DFT results

| compound | symmetry | functional | remark | result |
|---|---|---|---|---|
| tetragonal Mg2Hg2ZnSe5 | I-4m2, tetragonal | GGA-PBEsol | - | cell volume per atom 26.5 Å³ per atom |
| triclinic CoRh3Bi4P4 | P1, triclinic | MGGAC | doubtful: the average over energy may be far from the value at the Fermi level itself, and can even change the other way | N(E) within ~0.4 eV of E_F 0.194 states/eV per atom |